Crystal  Symmetry  System  Method  Remark  ΔEf [eV]
Cd₂STe  Pmn2₁, #31  neutral Cd-site vacancy (VCd) (next to 3 S and 1 Te), pure-element reservoirs, 32-atom supercell  HSE06 hybrid DFT  doubtful: it includes the strain energy of another functional's geometry  4.09
YCoGe  P4/nmm  neutral Co-on-Y antisite, 24-atom cell, from the pure elements  SevenNet-l3i5 (machine-learned potential)  -  2.69
Ti5MoCo4  P4/mmm  neutral Ti vacancy (site 2 of 3), 40-atom cell, from the pure elements  HSE06 hybrid DFT  doubtful: it includes the strain energy of another functional's geometry  2.31
Sc₃ZnO  P6₃/m, #176  neutral C at an interstitial site (Cᵢ), pure-element reservoirs, 30-atom supercell  MACE-MPA-0 (machine-learned potential)  -  -0.08
BaSrAl4O8  Imm2  neutral O vacancy (site 1 of 3), 28-atom cell, from the pure elements  DFT (PBEsol)  -  6.10
TiSn₃S₄Se₄  Pm, #6  neutral S interstitial (Sᵢ), pure-element reservoirs, 24-atom supercell  rVV10  -  0.60
Ti₃Pd₄Al  Pmma, #51  neutral Ti-on-Al antisite (TiAl), pure-element reservoirs, 32-atom supercell  r2SCAN meta-GGA  -  0.49
BaZnGa  P6₃/mmc, #194  neutral Zn-on-Ga antisite (ZnGa), pure-element reservoirs, 24-atom supercell  HSE06 hybrid DFT  doubtful: it includes the strain energy of another functional's geometry  0.52
Ga₆Ge₅  R-3c, #167  neutral Ge-on-Ga antisite (GeGa), 44-atom supercell, Ga-rich conditions  DFT-LDA  doubtful: it includes the strain energy of another functional's geometry  0.45
1T-platinum(IV) selenide  P-3m1, #164  neutral O at an interstitial site (Oᵢ), 27-atom supercell, Se-rich conditions  rVV10  -  -0.15
Nb₁₅Ru  Pm-3m, #221  neutral Nb-site vacancy (VNb) (site 2 of 4), 32-atom supercell, Nb-rich conditions  DFT (PBEsol)  -  2.37
YSc₂Al₃N₆  P-3m1, #164  neutral Sc-site vacancy (VSc), pure-element reservoirs, 48-atom supercell  r2SCAN meta-GGA  -  9.75